Calculated properties

## (110)-oriented La1 O1 S1 surface (#64), 10.9 Å thick film
revPBE results
electron affinity χ: 1.5 eV

## Ge1 Pt1 S2 Se2, free-standing 2D crystal
GGA-PBEsol results
electron affinity χ: 4.7 eV